MgZnSn2O6 (R3) (+1.5% biaxial strain in the (0001) plane) was studied in PBEsol, where its computed band gap equals 1.80 eV. CdZn₂SSe₂ (Cm) was studied in PBEsol, where its volume equals 23.4 Å³/atom.